Calculated properties

r2SCAN+D3(BJ)-ATM run on KClF2 [R-3m], (11-20) surface, 13.0 Å film finished: electron affinity = 3.12 eV
hybrid DFT (HSE06) run on hexagonal V2NAs [P63/mmc] (remark: doubtful: it includes the strain energy of another functional's geometry) finished: energy of formation = -0.79 eV/atom
DFT (r2SCAN) run on Mg2CuNiGe2 [Ibam], (010) surface, 12.3 Å film finished: work function = 3.66 eV
DFT (r2SCAN) run on tetragonal PdTl2Br2Cl4 [I4/mmm] finished: lattice constant a = 7.055 Å, lattice constant c = 9.965 Å, density = 5.469 g/cm³, mean distance to the nearest neighbour = 2.628 Å, shortest distance between two atoms = 2.328 Å
DFT (LDA) run on cubic InSnBi [F-43m], (110) surface, film thickness 12.9 Å finished: density of states within about 0.2 eV of the Fermi level = 0.416 states/eV per atom
MACE-MPA-0 (machine-learned potential) run on tetragonal TbRh2Ge2 [I4/mmm], (100) surface, film thickness 8.2 Å finished: surface energy = 1.37 J/m2
r2SCAN+D3(BJ) run on cubic La6Al2O [Fm-3m] finished: density of states within about 0.4 eV of the Fermi level = 0.964 states/eV per atom
PBEsol0 run on monoclinic In2Ga3BAs6 [Pm] (remark: doubtful: it includes the strain energy of another functional's geometry) finished: energy of mixing from In5BAs6 and Ga5BAs6 in the Pm structure = 15.84 meV/atom
HSE03 run on tetragonal Y4ScAg5 [P4/mmm], (110) surface, film thickness 7.4 Å finished: work function = 3.26 eV
EAM (force field) run on CuAl2-type Ta2Ni [I4/mcm], (100) surface, 6.2 Å film finished: surface energy = 2.49 J/m2
optB88-vdW run on orthorhombic InAlB2P4 [Pmm2], neutral P vacancy (V_P) (site 1 of 3), 32-atom supercell, elemental reference states (remark: doubtful: it includes the strain energy of another functional's geometry) finished: defect formation energy = 2.38 eV
SevenNet-0 (machine-learned potential) run on monoclinic SrGe2O5 [C2/c], Ga substitutional on Ge (Ga_Ge) (6-fold site), sublattice concentration 1/8 finished: substitution energy = 0.63 eV